Computed values

Q: What does r2SCAN+rVV10 give for a surface Si atom (bonded to 4 O, and to C of the adsorbate; 1.5 Å below the adsorbate-free surface's top heavy atom) beside intact adsorbed 1,3-dimethylimidazol-2-ylidene on dried amorphous SiO2, with strained, exposed Si and 1.4 free OH per nm² (coverage 0.69 per nm²) (remark: one small patch, and a learned potential made the glass; the surface is metastable, as it has a lower form)?
A: The shortest Si–O bond is 1.71 Å, the longest Si–O bond length is 1.77 Å and the surface–adsorbate Si–C bond length is 1.91 Å.